{"compound": "gaseous HfH(NMe2)", "system": "name: (dimethylamido)hydridohafnium", "method": "ωB97X-D3(BJ)", "center–ligand internuclear distance R(Hf–H) [Å]": 1.860, "r(Hf-N) [Å]": 1.987, "θ_H-Hf-N [deg]": 129}
{"compound": "gaseous HfH(NMe2)3⁺", "system": "doublet, cation of: tris(dimethylamido)hydridohafnium", "method": "ωB97X-D3(BJ)", "center–ligand internuclear distance R(Hf–H) [Å]": 1.869, "shortest Hf–N bond length (central atom to ligand) [Å]": 1.983, "longest center-to-ligand Hf–N distance [Å]": 2.205, "θ_min(H–Hf–N) [deg]": 105, "θ_max(H–Hf–N) [deg]": 117, "smallest angle subtended at hafnium by two bonded nitrogen atoms [deg]": 95}
{"compound": "gaseous HfHF", "system": "name: fluorohydridohafnium", "method": "ωB97X-D3(BJ)", "r(Hf-H) [Å]": 1.847, "r(Hf-F) [Å]": 1.890, "θ_F-Hf-H [deg]": 122}
{"compound": "gaseous HfHCl3⁺", "system": "doublet, cation of: trichlorohydridohafnium", "method": "ωB97X-D3(BJ)", "r(Hf-H) [Å]": 1.973, "shortest Hf–Cl bond length (central atom to ligand) [Å]": 2.264, "longest center-to-ligand Hf–Cl distance [Å]": 2.365, "smallest angle subtended at hafnium by two bonded chlorine atoms [deg]": 118, "∠(Cl–Hf–Cl)_max [deg]": 121, "θ_min(Cl–Hf–H) [deg]": 49}
{"compound": "gaseous HfH3", "method": "PBE0-D3(BJ)", "R(Hf-H), central atom-ligand [Å]": 1.845, "IAO atomic charge at the Hf center [e]": 1.09, "net Bader charge on the Hf center [e]": 1.76}
{"compound": "the gas-phase reaction Hf(CH3O)3Cp + SiH(NH2)3 → HfH(CH3O)3 + Si(NH2)3(cyclo[CHCHCHCHCH])", "system": "second reactant: a molecular model of a hydride on nitride; surface modeled: silicon nitride", "method": "ωB97X-D3(BJ)", "distance between the newly bonded Hf and H atoms in the first product [Å]": 1.87, "Hf–H Mayer bond order in the first product (new bond)": 0.95, "Hirshfeld atomic charge of hafnium in product 1 [e]": 0.79, "Si–C internuclear separation for the new bond in the second-listed product [Å]": 1.91, "Si-C Mayer BO (bond formed, product 2)": 0.92, "q_Hirshfeld(Si) in product 2 [e]": 0.45}
{"compound": "gaseous HfH", "system": "name: hafnium monohydride", "method": "ωB97X-D3(BJ)", "r(Hf-H) [Å]": 1.844}
{"compound": "gaseous HfH(NMe2)3⁻", "system": "doublet, anion of: tris(dimethylamido)hydridohafnium", "method": "ωB97X-D3(BJ)", "remark": "more diffuse functions might bind the anion more; the ion is at best metastable", "center–ligand internuclear distance R(Hf–H) [Å]": 1.943, "shortest Hf–N bond length (central atom to ligand) [Å]": 2.096, "longest center-to-ligand Hf–N distance [Å]": 2.101, "θ_min(H–Hf–N) [deg]": 98, "θ_max(H–Hf–N) [deg]": 148, "smallest angle subtended at hafnium by two bonded nitrogen atoms [deg]": 98}